Computed values

formula & space group & case & theory & result \\
\hline
Ba2FeNbO6 & Pmm2 & - & GGA-PBE & calculated Eg 0.00 eV \\
Al4Se3S & P3m1 & on the lattice of Ga4Se3S & PBE+D3(BJ) & calculated direct gap Eg,dir 1.875 eV \\
germanium monotelluride (GeTe) & - & freestanding sheet & WC & conduction band minimum below the vacuum level 4.54 eV \\
Ge3Si & No. 156 & +1.8% shear strain between [1-100] and [0001] & GGA-PBEsol & mean NN distance 2.421 Å; shortest Ge–neighbor distance in the first coordination shell 2.414 Å; longest Ge bond length in the first coordination shell 2.470 Å \\